Calculated properties

[optPBE-vdW] ZnAgCr4Se8 (space group F-43m, cubic): DOS within ~0.4 eV of E_F = 0.348 states/eV per atom, near-E_F spin polarization = 68.71 %, highest spin moment of any atom = 2.919 μB
[r2SCAN meta-GGA] Fe3MoB4 (space group Pm, monoclinic): DOS within ~0.4 eV of E_F = 0.442 states/eV per atom, near-E_F spin polarization = -40.82 %, highest spin moment of any atom = 2.559 μB
[r2SCAN meta-GGA] ordered Hf0.25Zr0.75P (space group P-6m2, hexagonal), P-6m2 order with 15% unlike pairs: DOS within ~0.4 eV of E_F = 0.297 states/eV per atom, energy per atom referenced to the P-3m1 atomic arrangement = -0.378 meV/atom
[r2SCAN meta-GGA] In6AuCuPd8 (space group I4/mmm, tetragonal), -1% uniaxial strain along [100]: DOS within ~0.4 eV of E_F = 0.324 states/eV per atom, ΔE vs. the undeformed cell = 0.312 meV/atom, stress along the uniaxial loading direction (positive for tension) = -0.754 GPa
[DFT (PBEsol)] CdZnGa2La2 (space group P-3m1, trigonal): DOS within ~0.4 eV of E_F = 0.769 states/eV per atom
[DFT-LDA] SnIn7Pt4Rh2 (space group Pm, monoclinic): DOS within ~0.4 eV of E_F = 0.496 states/eV per atom
[rev-vdW-DF2] Al6NbTi (space group Cmme, orthorhombic), at 8 GPa: DOS within ~0.4 eV of E_F = 0.302 states/eV per atom
[r2SCAN meta-GGA] AlZn2 (space group Immm, orthorhombic): DOS within ~0.4 eV of E_F = 0.306 states/eV per atom
[HSE06 hybrid DFT] Pt8Fe3 (space group C2/m, monoclinic): DOS within ~0.4 eV of E_F = 0.413 states/eV per atom, near-E_F spin polarization = -30.47 %, highest spin moment of any atom = 3.756 μB
[DFT (PBEsol)] V2CrBaO8 (space group P-3m1, trigonal), on the lattice of BaMoV2O8: DOS within ~0.4 eV of E_F = 0.278 states/eV per atom, near-E_F spin polarization = 99.95 %, highest spin moment of any atom = 1.782 μB
[r2SCAN meta-GGA] Mn2Pd4SiGe (space group Amm2), spins alternating (100) planes: DOS within ~0.4 eV of E_F = 0.325 states/eV per atom, highest spin moment of any atom = 4.094 μB
[DFT (PBEsol)] Al10Cu2Au3Pt (space group Amm2, orthorhombic): DOS within ~0.4 eV of E_F = 0.322 states/eV per atom
[HSE06 hybrid DFT] PdNi3Ba2P8 (space group P-4m2, tetragonal): DOS within ~0.4 eV of E_F = 0.262 states/eV per atom
[mBEEF] WSi2 (space group Pnma, orthorhombic), -1.6% biaxial strain in the (001) plane: DOS within ~0.4 eV of E_F = 0.101 states/eV per atom
[rev-vdW-DF2] TaNbWMo (space group F-43m): DOS within ~0.4 eV of E_F = 0.731 states/eV per atom
[r2SCAN+D3(BJ)] Hf3VTe8 (space group R-3m) (remark: doubtful): DOS within ~0.4 eV of E_F = 0.393 states/eV per atom, highest spin moment of any atom = 1.799 μB